r2SCAN on HSE06 geometries predicts that a pair made of a C-on-Si antisite defect and S incorporated on the C sublattice in 4H-carborundum (4H polytype, charge +1, spin 1/2, on the hexagonal site of C and the quasi-cubic site of Si, about Cs symmetry, nucleus: Si with 4 C at 1.87 to 1.89 Å, 2.61 Å from the atom with the most spin, mean of 2 alike) (remark: the isotropic part lacks core polarization) has an isotropic ²⁹Si hyperfine coupling a of -56.0 MHz and an axial ²⁹Si hyperfine coupling b (A∥ = a + 2b) of -2.90 MHz.